First-principles data

LaSn2 (Cmmm), (100) surface, 9.1-Å-thick slab / PBEsol / work function φ 3.54 eV
bcc indium, (110) surface, 16.2-Å-thick slab / LDA (remark: doubtful: it includes the strain energy of another functional's geometry) / surface energy σ 0.51 J m-2 [observed: In (I4/mmm): mean surface energy 0.63 J/m² (generally measured just below the melting point)]
wurtzite indium phosphide, (10-10) surface, 10.7-Å-thick slab / RPBE+D3 / electron affinity χ 3.79 eV [observed: InP (F-43m): electron affinity 4.38 eV (p-type)]
TaNbMoP3 (P3m1), under +1% of biaxial strain in the (0001) plane / PBEsol / DOS within ~0.4 eV of E_F 0.356 states/eV per atom
W3MoS8 (Pmm2), neutral W vacancy (site 2 of 3), 24-atom cell, from the pure elements / MACE-MPA-0+D3(BJ) (machine-learned potential) / formation energy E_f 4.78 eV
tungsten mononitride (WN) (P63mc) / PET-MAD-S 1.6 (machine-learned potential) / formation energy from the elements -0.16 eV atom⁻¹ [observed: WN (phase not stated): formation enthalpy -24 kJ/mol]
ordered Al0.5Ga0.5As (P-4m2), (100) surface, 14.3-Å-thick slab / PBE / valence band maximum below the vacuum level 5.10 eV
Br3Cl3Cs2PbSn (Pm) / PBE / volumetric mass density 4.048 g/cm³ / mean distance to the closest neighbouring atom 3.021 Å / unit-cell edge length a 7.978 Å / length of lattice vector b 6.037 Å / unit-cell edge length c 7.989 Å / β (conventional cell) 91.55 deg
half-Heusler MnPtSb, (110) surface, 6.6-Å-thick slab / PBE (remark: doubtful) / DOS within ~0.2 eV of E_F 0.347 states/eV per atom / spin polarisation of the electronic states near the Fermi level 39.65 %
ordered Ga0.25Al0.75As (P-3m1), (11-20) surface, 5.6-Å-thick slab / r²SCAN (remark: doubtful: it includes the strain energy of another functional's geometry) / surface energy σ 0.55 J m-2
AlGaInP3 (P3m1), (11-20) surface, 7.9-Å-thick slab / MS2 / calculated band gap E_g 1.58 eV
LuN (Fm-3m), (001) surface, 11.9 Å film / PBE / electron affinity χ 3.07 eV